Simulation summary

MoAl5 in P6322, point defect Si_Al (site 2 of 3), 1 out of 30 | r²SCAN | DOS within ~0.4 eV of E_F: 0.202 states/eV per atom
baddeleyite-type HfO2, point defect N_O (3-fold site), 6.25% N doping | GGA-PBEsol | cell parameter a: 5.102 Å | length of lattice vector b: 5.165 Å | unit-cell edge length c: 5.238 Å | average bond length at the dopant site (3 nearest neighbors): 2.108 Å | relative change in mean atomic volume: 0.448 %
TiNiSi4 in R-3m, neutral point defect Ni_Si (10-fold site), 24-atom supercell, elemental reference states | MACE-MPA-0 (machine-learned potential) | formation energy E_f: -0.22 eV
MgInAlO4 in R3m | GGA-PBEsol | hole eff. mass (directional harmonic avg.): 2.551 m0 | arithmetic mean of the Voigt and Reuss shear moduli: 67.33 GPa | VRH Young's modulus: 178.1 GPa | C11: 255.4 GPa | C12: 132.2 GPa
Sn4S7Se in Cm | PBE+D3(BJ) | theoretical E_g: 1.06 eV
NiCu(11-20) surface in P-6m2, 7.4 Å thick film | DFT-LDA | DOS within ~0.2 eV of E_F: 1.254 states/eV per atom
PdNb2S6 in C2/m, 2D form, 1 ML | rev-vdW-DF2 | work function Φ: 5.80 eV
stishovite (SiO2) in P42/mnm, (001) surface, 6.7 Å film | HSE06@PBE | electron affinity: 3.87 eV [measured: SiO2 (amorphous): electron affinity 0.9 eV (300 K, approximate)]
PtNiGeSi in Pmn21, (100) surface, 5.3 Å film | GGA-PBEsol | work function Φ: 4.66 eV
WMoSe4 in P-6m2, neutral Mo vacancy, under +0.75% of biaxial strain in the (0001) plane, 24-atom cell, from the pure elements | PBE+D3(BJ) | formation energy E_f: 5.33 eV
NbV2Si6 in C222 | AM05 | DOS within ~0.2 eV of E_F: 0.489 states/eV per atom
Al7P2As5 in R3m, point defect S_As (site 4 of 5), 1 out of 15 | PET-OMat-S (machine-learned potential) | substitution energy E_sub: -0.32 eV
AlIn2BN4 in Cm | optB88-vdW | V/N: 11.7 Å3/atom
orthorhombic NiSi in Pnma, point defect Ga_Si, doped with 25% gallium and biaxially strained by -0.5% in the (001) plane | GGA-PBEsol | DOS within ~0.4 eV of E_F: 0.265 states/eV per atom
rock-salt HfN(001) surface, 13.5 Å thick film | BLYP | work function Φ: 1.69 eV [measured: HfN (Fm-3m): work function 3.7 eV]
MoPI in P63mc, 2D form, 1 ML | PBE+D3(BJ) | formation enthalpy: 0.11 eV atom⁻¹
VSn2S6 in C2/m | PBE+D3(BJ) | formation enthalpy: -0.58 eV atom⁻¹
BiSb3Te6 in Cm, 2D form, layer count 2 | PBE+D3(BJ) | cleavage energy E_cl: 0.47 J/m²
Ge2SbAlSe5 in P3m1 | HSE | theoretical E_g: 0.66 eV
ordered ZnTe0.75Se0.25 in P-43m | GGA-PBEsol | hole eff. mass (directional harmonic avg.): 0.184 m0 | arithmetic mean of the Voigt and Reuss shear moduli: 24.64 GPa | VRH Young's modulus: 64.04 GPa | highest Γ-point phonon frequency of the simulation cell: 190.2 cm^-1 | ΔE_mix vs. F-43m ZnTe and F-43m ZnSe: 16.27 meV/atom | isotropic Poisson ratio (VRH): 0.299
pyrargyrite (Ag3SbS3) in R3c, Sn substituting for Sb, 1 in 6 | GGA-PBEsol (remark: doubtful) | total spin moment per cell: 0.004 μ_B | maximum site-projected spin moment: 0.000 μ_B
TaNb2(001) surface in Fmmm, 14.0 Å thick film | PET-OMat-S (machine-learned potential) | E_surf: 1.92 J/m²
AlGa2B3N6 in Cm, (010) surface, 8.6 Å film | GGA-PBEsol (remark: doubtful: the cells may differ in a second way, such as a distortion that only some of them made, so their differences needn't come from the stated change) | E_surf: 0.31 J/m²
TiO2(010) surface in Pnma, 9.4 Å thick film | GGA-PBE | E_surf: 0.48 J/m² [measured: TiO2 (rutile, P42/mnm): mean surface energy 2.2 J/m² (calorimetry)]